{"formula": "Sc3C2F", "sg": "P-3m1", "xc": "PBEsol", "K0 [GPa]": 118}